DFT results

an antiparallel bilayer of GaSe-type InS on SnSe2 midway between AbC AccA and AbC BaaB stacking, sites lettered from the bottom, anions in capitals, strained to a common lattice by HSE06-D3(BJ) on r2SCAN+rVV10 geometries (remark: not checked against measurements; sensitive to the layer spacing, which this method didn't relax) -> energy relative to AbC AccA stacking 26.16 meV per unit cell
bilayer of GaSe-type Ga2SeTe (Te-Ga-Ga-Se from the bottom) on SnSe2 in AbC BaaB stacking, stacking order: bottom → top, anions: uppercase, in-plane lattices: strained to match by rev-vdW-DF2 (remark: not checked against measurements; rough, as the gap is nearly or fully closed; sensitive to the choice of valence shells) -> energy relative to AbC AccA stacking 16.74 meV per unit cell, interlayer separation measured between the facing planes of atoms 3.230 Å
bilayer of GaSe-type GaInS2 (S-Ga-In-S from the bottom) on SnS2 with its upper layer shifted 1/6 of the cell's long diagonal from AbC CbbC stacking, notation read upward, anions as capital letters, coherently strained to a shared lattice, AbC-AccA at 1/3 by r2SCAN+rVV10 (remark: not checked against measurements) -> energy relative to AbC AccA stacking 46.61 meV per unit cell, interlayer separation measured between the facing planes of atoms 3.494 Å, dipole potential step (upper vacuum relative to lower vacuum) -408.3 mV
bilayer of GaSe-type GaInS2 (S-In-Ga-S from the bottom) on SnSe2 midway between AbC AccA and AbC BaaB stacking, stacking order: bottom → top, anions: uppercase, in-plane lattices: strained to match by DFT (LDA) (remark: not checked against measurements) -> energy relative to AbC AccA stacking 18.85 meV per unit cell, interlayer separation measured between the facing planes of atoms 3.038 Å, dipole potential step (upper vacuum relative to lower vacuum) 299.9 mV
antiparallel bilayer of GaSe-type InS on ZrSe2 in AbC CbbC stacking, stacking order: bottom → top, anions: uppercase, in-plane lattices: strained to match by optB86b-vdW (remark: not checked against measurements; sensitive to the choice of valence shells) -> energy relative to AbC AccA stacking 80.89 meV per unit cell, interlayer separation measured between the facing planes of atoms 3.601 Å
a bilayer of GaSe-type GaInSe2 (Se-In-Ga-Se from the bottom) on ZrSe2 midway between AbC AccA and AbC BaaB stacking, sites lettered from the bottom, anions in capitals, strained to a common lattice by r2SCAN+rVV10 (remark: not checked against measurements) -> energy relative to AbC AccA stacking 20.61 meV per unit cell, interlayer separation measured between the facing planes of atoms 3.273 Å, dipole potential step (upper vacuum relative to lower vacuum) 313.6 mV